Calculated properties

AuGa2 in Fm-3m (at 10 GPa) was studied in DFT-PBE, where its density of states within about 0.2 eV of the Fermi level equals 0.270 states/eV per atom and its mean Fermi velocity equals 11.66 10⁵ m/s. wurtzite BeO (external pressure of 3 GPa) was studied in DFT-PBEsol, where its change in volume equals -1.336 %. TlBiS2 in R-3m was studied in GLLB-SC, where its hole mass (harmonic mean over directions) equals 0.205 m_e. Within DFT-PBEsol, iodargyrite (AgI) is found to have a lowest optical phonon at the zone centre (negative if imaginary) of 19.28 cm⁻¹.